Simulation summary

## (110) cubic AlTiZr2 surface (space group Fm-3m, No. 225), 4.8 Å thick film
hybrid DFT (HSE06) results
work function: 3.66 eV

## Nb2RuAl3, (10-10) film, about 13 Å thick (on the ordered crystal's own axes), with Ti for the outermost Al
HISS+SOC results
work function: 3.95 eV